First-principles data

- glassy InGaZnO4, Zn atom (bonded to 5 O; 3.40 Å from the defect) at interstitial H (charge -1; as H on metal; nearest metals Ga at 1.6 Å, Zn at 1.8 Å, Ga at 2.9 Å, In at 3.0 Å and Ga at 3.2 Å): r2SCAN (remark: not checked against measurements; a learned potential made the glass; usually not the lowest form at this charge; without the cell's charged background, about 0.2 eV higher per unit of positive charge; with the core hole its sign may differ) initial-state Zn 1s binding-energy shift (relative to its element's mean in the defect-free film) -0.04 eV, initial-state Zn 1s binding-energy shift (relative to the same atom without the defect) -0.08 eV